crystal & space group & case & functional & result \\
\hline
LaPb$_{3}$ & Pm$\bar{3}$m & at 4 GPa & DFT-PBE & near-Fermi-level density of states (DOS, window half-width ≈ 0.2 eV) 0.662 states/eV per atom \\
TiTaCu$_{2}$ & Pmmm & - & vdW-DF2 & near-Fermi-level density of states (DOS, window half-width ≈ 0.2 eV) 1.071 states/eV per atom; mean Fermi speed 3.595 10⁵ m/s \\